Simulation summary

Task: estimate the HSE06 result for MgCo4Zn3 intermetallic (P4/mmm) (remark: without LO-TO splitting).
Answer: ω_max(Γ) 335 cm-1

Q: What does PET-OMat-S (machine-learned potential) give for Co3AuNi4 intermetallic (Cm) (remark: without LO-TO splitting)?
A: The ω_max(Γ) is 282 cm-1.

Task: estimate the PBEsol result for the copper tungsten silicide Cu5WSi4 (P4/mmm) (remark: without LO-TO splitting).
Answer: ω_max(Γ) 335 cm-1

Task: estimate the SevenNet-0 (machine-learned potential) result for GeHf6C6Sn (R3m) (remark: without LO-TO splitting).
Answer: ω_max(Γ) 588 cm-1

Q: What does rVV10 give for NbWMoTe6 (P3m1) (remark: without LO-TO splitting)?
A: The ω_max(Γ) is 260 cm-1.

Task: estimate the EAM (force field) result for Fe2Co2Pd3 intermetallic (R3m) (remark: without LO-TO splitting).
Answer: ω_max(Γ) 269 cm-1

Task: estimate the PET-OMat-S (machine-learned potential) result for BaAuSn intermetallic (Pnma) (remark: without LO-TO splitting).
Answer: ω_max(Γ) 127 cm-1

Task: estimate the PET-OMat-S (machine-learned potential) result for In4AlPSb4 (R3m) (remark: without LO-TO splitting).
Answer: ω_max(Γ) 311 cm-1

Task: estimate the PET-OMat-S (machine-learned potential) result for Cu5RuAl6 intermetallic (Cmmm) (remark: without LO-TO splitting).
Answer: ω_max(Γ) 366 cm-1

Q: What does MACE-MPA-0 (machine-learned potential) give for Sc2GeSe4 (C2/m) (remark: without LO-TO splitting)?
A: The ω_max(Γ) is 262 cm-1.

Task: estimate the PBEsol result for ScZn2SbO6 (R3) (remark: without LO-TO splitting).
Answer: ω_max(Γ) 703 cm-1

Q: What does PBEsol give for V5ReRu4 intermetallic (P4/mmm) (remark: without LO-TO splitting)?
A: The ω_max(Γ) is 288 cm-1.

Task: estimate the r2SCAN+D3(BJ) result for C8H4N2Se2 (P2_1/c) (pressurized to 1.5 GPa) (remark: without LO-TO splitting).
Answer: ω_max(Γ) 3226 cm-1

Task: estimate the SevenNet-0 (machine-learned potential) result for PtAgCu2 intermetallic (Pmm2) (remark: without LO-TO splitting).
Answer: ω_max(Γ) 206 cm-1

Task: estimate the r2SCAN result for a 2D sheet of SnMgSSe (remark: without LO-TO splitting).
Answer: ω_max(Γ) 448 cm-1

Q: What does vdW-DF2 give for ZrCdAl2 intermetallic (P4/mmm) (remark: without LO-TO splitting)?
A: The ω_max(Γ) is 262 cm-1.